Computed values

Cs2I3 (cesium iodide) (P-3m1, trigonal) | r2SCAN+rVV10 | volume per atom 59.3 Å^3/atom